Calculated properties

BIn9 (P-1) was studied in r2SCAN, where its total magnetic moment per atom equals 0.0 μB per atom.
Within r2SCAN, LaO4Os (P21/c) is found to have a total magnetic moment per atom of 0.0 μB per atom.
Rh3SiTa (Cmmm) was studied in r2SCAN, where its total magnetic moment per atom equals 0.0 μB per atom.
Within r2SCAN, Ca2Sn (P-62m) is found to have a total magnetic moment per atom of 0.0 μB per atom.
C4H2O2N4Se9 (C2) was studied in HSE06+D3, where its total magnetic moment per atom equals 0.0 μB per atom.
Sb4Sr3Y2 (R3) was studied in r2SCAN, where its total magnetic moment per atom equals 0.0 μB per atom.
Within r2SCAN, AlB4Fe3Mn (P42mc) is found to have a total magnetic moment per atom of 0.8 μB per atom.
Within r2SCAN+U+rVV10, CuHgO2 (C2/m) is found to have a total magnetic moment per atom of 0.0 μB per atom.
Within r2SCAN+rVV10, Cu3Sb2 (P4/nmm) is found to have a total magnetic moment per atom of 0.0 μB per atom.
Ge2NbTi3 (Amm2) was studied in r2SCAN, where its total magnetic moment per atom equals 0.0 μB per atom.
Within r2SCAN, B4FeMn2Ni (Pmma) (remark: the magnetic order is undecided) is found to have a total magnetic moment per atom of 0.8 μB per atom.
Within r2SCAN, Ti2O3(SO4) (Cccm) is found to have a total magnetic moment per atom of 0.0 μB per atom.